DFT results

optB88-vdW//rev-vdW-DF2 run on cyclo[CH2CH2CH2CH2CH2] surface species on molybdenum (110) (remark: the same calculation in rev-vdW-DF2 missed its lab check) finished: adsorption energy (negative values indicate binding) = -0.63 eV, formation energy referenced to gas-phase CH4 and H2 = 2.84 eV
rev-vdW-DF2 run on Ti(NMe2)4 adsorbed on bare NiSi(010), in the setting Pnma, whose b is the shortest axis, coverage 0.44 per nm², intact (remark: not checked against measurements; the thin slab distorts; the surface is metastable, as it has a lower form) finished: E_ads (negative for stable adsorption) = -2.37 eV
optB88-vdW//rev-vdW-DF2 run on I(ads) on Cu(111) (remark: the same calculation in rev-vdW-DF2 missed its lab check) finished: adsorption energy (negative values indicate binding) = -2.82 eV, formation energy referenced to gas-phase HI and H2 = -1.74 eV
r²SCAN+rVV10//rev-vdW-DF2 run on Al(CH3)F2 adsorbed on Ru(0001) (remark: the same calculation in rev-vdW-DF2 missed its lab check; some starts fell apart, so it may be short-lived) finished: adsorption energy (negative values indicate binding) = -1.83 eV, ΔE_form (ref. Al(s), CH4(g), HF(g), H2(g)) = -3.86 eV
r²SCAN+rVV10 run on pyrrole adsorbed on bare Ge(100), with buckled dimers (p(2×2)), coverage 0.78 per nm², intact (remark: this method missed its lab check) finished: E_ads (negative for stable adsorption) = -1.08 eV
rev-vdW-DF2//r²SCAN+rVV10 run on SiMe3Cl adsorbed on bare monoclinic ZrO2(-111), coverage 0.75 per nm², intact (remark: not checked against measurements; at best metastable, as a reacted form is lower in r2SCAN+rVV10) finished: E_ads (negative for stable adsorption) = -0.69 eV
r²SCAN+rVV10//rev-vdW-DF2 run on CH3F adsorbed on Al-terminated Al3Ta(110) (remark: the same calculation in rev-vdW-DF2 missed its lab check) finished: adsorption energy (negative values indicate binding) = -0.33 eV, formation energy referenced to gas-phase CH4, HF and H2 = 0.88 eV
rev-vdW-DF2 run on Al(N(CH3)2)Cl2 adsorbed at the (110) face of Al3Ti with Al termination (remark: this method missed its lab check) finished: adsorption energy (negative values indicate binding) = -2.48 eV, formation energy referenced to solid Al and gas-phase CH4, NH3, HCl and H2 = -3.02 eV
RPA@PBEsol//r²SCAN+rVV10 run on SiMe3Cl adsorbed on β-Si3N4(0001) with 6.0 NH2 and 6.0 NH per nm², coverage 0.67 per nm², intact (remark: not checked against measurements) finished: E_ads (negative for stable adsorption) = -0.31 eV
RPBE//rev-vdW-DF2 run on Si2H6* on Si-terminated t-MoSi2(112) (remark: the same calculation in rev-vdW-DF2 missed its lab check) finished: adsorption energy (negative values indicate binding) = 0.21 eV, formation energy referenced to gas-phase SiH4 and H2 = 0.33 eV
RPBE//rev-vdW-DF2 run on NH3 adsorbed on Rh(111) precovered with 1.3 acac per nm², 1.57 nm² cell, acac: acetylacetonate (remark: the same calculation in rev-vdW-DF2 missed its lab check on clean surfaces) finished: adsorption energy (negative values indicate binding) = -0.67 eV
rev-vdW-DF2 run on SiI3N(CH3)2 adsorbed on Si-terminated Mo3Si(110) (remark: this method missed its lab check; an adsorbate has partly split) finished: adsorption energy (negative values indicate binding) = -1.56 eV, ΔE_form against gas-phase CH4, NH3, SiH4, HI and H2 = -2.22 eV
r²SCAN+rVV10 run on GeCl4 adsorbate on a bare α-Al2O3(0001) slab, coverage 0.73 per nm², intact (remark: not checked against measurements; at best metastable, as a reacted form is lower in r2SCAN+rVV10) finished: E_ads (negative for stable adsorption) = -0.78 eV
rev-vdW-DF2//r²SCAN+rVV10 run on SiF4 adsorbed on hydroxylated monoclinic HfO2(-111), with 2.3 terminal OH, 2.3 bridging OH and 2.3 H2O per nm², coverage 0.76 per nm², intact (remark: not checked against measurements; a bond of the surface opens) finished: E_ads (negative for stable adsorption) = -1.56 eV
RPBE//rev-vdW-DF2 run on Pt(CH3)2(cod) adsorbed on Si-terminated PtSi(011) (axes b < a < c), cod: 1,5-cyclooctadiene (remark: the same calculation in rev-vdW-DF2 missed its lab check) finished: adsorption energy (negative values indicate binding) = -0.22 eV, reaction energy of formation from solid platinum, gaseous CH4 and gaseous H2 = 11.03 eV
r²SCAN+rVV10 run on NH3-adsorbed hydroxylated wurtzite ZnO(0001) slab with 5.6 bridging OH/nm², coverage 0.92 per nm², intact (remark: not checked against measurements; the slab has an unscreened polarization field; a bond of the surface opens) finished: E_ads (negative for stable adsorption) = -1.08 eV
RPA+rSE@PBEsol//r²SCAN+rVV10 run on HF adsorbed on OH/H2O-terminated GaN(0001), 3 OH and 1 H2O per 4 top Ga atoms, coverage 0.95 per nm², intact (remark: not checked against measurements; the slab has an unscreened polarization field; the surface is metastable, as it has a lower form) finished: E_ads (negative for stable adsorption) = -0.85 eV
optB88-vdW//rev-vdW-DF2 run on Zn(C2H5)2(ads) on Ni(111) (remark: the same calculation in rev-vdW-DF2 missed its lab check; some starts fell apart, so it may be short-lived) finished: adsorption energy (negative values indicate binding) = -1.20 eV, reaction energy of formation from solid zinc, gaseous CH4 and gaseous H2 = 2.51 eV
rev-vdW-DF2 run on CH3CH2CH2CH3(ads) on the mixed Si–Ti termination of C54-TiSi2(131) (unit cell edges a < b < c) (remark: this method missed its lab check) finished: adsorption energy (negative values indicate binding) = -0.76 eV, formation energy referenced to gas-phase CH4 and H2 = 1.20 eV
ωB97M-V//r²SCAN+rVV10 run on H2O adsorbed on α-cristobalite SiO2(101) with 4.9 NH2 per nm², coverage 0.61 per nm², intact (remark: not checked against measurements; the surface is metastable, as it has a lower form) finished: E_ads (negative for stable adsorption) = -0.53 eV
RPBE-D3//r²SCAN+rVV10 run on MoCl5 adsorbed on Si(100)-(2×1), with one H on each dimer atom, coverage 0.85 per nm², intact (remark: not checked against measurements; the gap nearly closes, so it's sensitive to the cell and method) finished: E_ads (negative for stable adsorption) = -0.73 eV
HSE06-D3//r²SCAN+rVV10 run on SiH4 adsorbed on diamond(111), with one H on each top C atom, coverage 1.14 per nm², intact (remark: not checked against measurements) finished: E_ads (negative for stable adsorption) = -0.21 eV
ωB97M-V//r²SCAN+rVV10 run on Mo(NtBu)2(NMe2)2 adsorbed on bare Cu2O(111), coverage 0.81 per nm², intact (remark: not checked against measurements) finished: E_ads (negative for stable adsorption) = -3.85 eV
rev-vdW-DF2 run on Ru(acac)2(CO)2 adsorbed on Ru/Si-terminated CsCl-type RuSi(110), acac: acetylacetonate (remark: this method missed its lab check) finished: adsorption energy (negative values indicate binding) = -0.99 eV, ΔE_form (ref. Ru(s), CH4(g), H2O(g), H2(g)) = 13.42 eV